Task: estimate the r2SCAN result for interstitial Mo in zinc-blende ZnSe (F-43m).
Answer: distance from the Mo atom to its nearest neighbour, Zn (charge +3) 2.75 Å, distance from the Mo atom to its nearest neighbour, Zn (charge +2) 2.61 Å, distance from the Mo atom to its nearest neighbour, Zn (charge +1) 2.57 Å and distance from the Mo atom to its nearest neighbour, Zn (charge 0) 2.57 Å